Q: What does HSE06 (relaxed in HSE06) + transition-state theory with r2SCAN prefactors give for interstitial H in amorphous Sn-Zn oxide (Sn:Zn = 1:1) (155-atom sample no. 1) (remark: a learned potential made the glass; the activation energy is too high, to judge by measurements on In-Ga-Zn oxides)?
A: The log10(D [cm²/s]) (q = +1, T = 100 °C) is -19.7, the log10(D [cm²/s]) (q = +1, T = 200 °C) is -15.7, the log10(D [cm²/s]) (q = +1, T = 300 °C) is -13.1 and the log10(D [cm²/s]) (q = +1, T = 400 °C) is -11.2.

Task: estimate the DD-PBE0 + transition-state theory with r2SCAN prefactors result for V_O defect in amorphous In-Zn oxide, In/Zn = 1/2 (S5 (156-atom structural model)) (remark: a learned potential made the glass; not checked against measurements; corrected for the glass's own relaxation).
Answer: log10(D [cm²/s]) (q = +2, T = 100 °C) -19.9, log10(D [cm²/s]) (q = +2, T = 200 °C) -15.6, log10(D [cm²/s]) (q = +2, T = 300 °C) -12.9 and log10(D [cm²/s]) (q = +2, T = 400 °C) -11.0

Task: estimate the HSE06 (relaxed in HSE06) + transition-state theory with r2SCAN prefactors result for H_i defect in amorphous In-Zn oxide, cation ratio In:Zn = 5:1 (S3 (174-atom structural model)) (remark: a learned potential made the glass; the activation energy is too high, to judge by measurements; corrected for the glass's own relaxation).
Answer: log10(D [cm²/s]) (q = +1, T = 100 °C) -15.5, log10(D [cm²/s]) (q = +1, T = 200 °C) -12.6, log10(D [cm²/s]) (q = +1, T = 300 °C) -10.7 and log10(D [cm²/s]) (q = +1, T = 400 °C) -9.3

Q: What does DD-PBE0 + transition-state theory with r2SCAN prefactors give for H_i defect in amorphous In-Si oxide, cation ratio In:Si = 14:1 (S4 (152-atom structural model)) (remark: a learned potential made the glass; the activation energy is too high, to judge by measurements on In-Ga-Zn oxides)?
A: The log10(D [cm²/s]) (q = +1, T = 100 °C) is -15.3, the log10(D [cm²/s]) (q = +1, T = 200 °C) is -12.4, the log10(D [cm²/s]) (q = +1, T = 300 °C) is -10.5 and the log10(D [cm²/s]) (q = +1, T = 400 °C) is -9.2.

Task: estimate the HISS + transition-state theory with r2SCAN prefactors result for H_i defect in amorphous Ga-Zn oxide, cation ratio Ga:Zn = 2:1 (S1 (168-atom structural model)) (remark: a learned potential made the glass; the activation energy is too high, to judge by measurements).
Answer: log10(D [cm²/s]) (q = +1, T = 100 °C) -20.2, log10(D [cm²/s]) (q = +1, T = 200 °C) -16.0, log10(D [cm²/s]) (q = +1, T = 300 °C) -13.2 and log10(D [cm²/s]) (q = +1, T = 400 °C) -11.2

Task: estimate the HSE06 (relaxed in HSE06) + transition-state theory with r2SCAN prefactors result for interstitial H in amorphous InGaZnO4 (cooled at 270 K/ps) (168-atom sample no. 6) (remark: a learned potential made the glass; the activation energy is too high, to judge by measurements).
Answer: log D (base 10, D in cm²/s) at 100 °C with EF pinned at the CBM and trapping in the -1 charge state -19.5